Task: estimate the ωB97M-V//r2SCAN+rVV10 result for the reaction In* + F* + NH3(g) → In(NH2)* + HF(g) at a top In atom (originally bonded to 3 O and 3 F) on fluorinated bixbyite In<sub>2</sub>O<sub>3</sub>(111) with 3.4 F/nm² (simulation cell with a 1.78 nm² cross-section parallel to the surface) (remark: not checked against measurements).
Answer: reaction energy for uptake of the ligand 0.56 eV

Task: estimate the GGA-PBEsol result for HfO<sub>2</sub>:Ba (6.25 cat%) in the monoclinic P21/c phase with compensating V_O on 3.12% of sites (on a (111) polar-phase template at 0% epitaxial strain, in its own energetically favored orientation, one Hf<sub>30</sub>Ba<sub>2</sub>O<sub>62</sub> quasirandom configuration) (remark: not checked against measurements; the monoclinic phase is strongly distorted).
Answer: mean static relative permittivity at constant strain 25.7, ε<sub>r</sub>,⊥ (static, clamped), long axis ~55° and twofold axis ~55° to the film's normal, normal within its acute angle 21.0, average high-frequency dielectric constant ε<sub>∞</sub> 4.88, smallest principal value of ε<sub>r</sub>^S (static) 17.1, intermediate principal clamped static permittivity ε^S 22.4 and highest principal static k value at fixed strain 37.5

Task: estimate the rev-vdW-DF2//r2SCAN+rVV10 result for the reaction Si(hfac)* + Hhfac(g) → Si(hfac)2* + H* (on O) at a top Si atom (originally bonded to 4 O) on amorphous SiO<sub>2</sub> containing 1.4 free OH per nm² (simulation cell with a 1.45 nm² cross-section parallel to the surface) (remark: not checked against measurements; a state may be metastable; another Si also takes a fifth neighbour, which the equation doesn't show; crowded by its periodic images; one patch of a glass that a learned potential made; the site is in a strained three-membered ring; the surface is metastable, as it has a lower form).
Answer: reaction energy for uptake of the ligand -0.93 eV

Task: estimate the r²SCAN result for a Ga atom (with a share of the trapped electrons; neighbours O at 1.90, 1.95 and 2.04 Å; nearest metal In at 2.66 Å; 2.61 Å from the defect) at interstitial H (charge -1; as a hydroxyl; nearest metals Ga at 2.4 Å, Ga at 2.6 Å, Ga at 2.7 Å, Ga at 2.7 Å and Ga at 2.8 Å) in amorphous In-Ga oxide (In:Ga = 1:5) (remark: a learned potential made the glass; metals trap two of the electrons, and in HSE06 such forms are almost never as stable as charge +1).
Answer: s-electron gain inside the atomic sphere vs. the same atom with no defect 0.20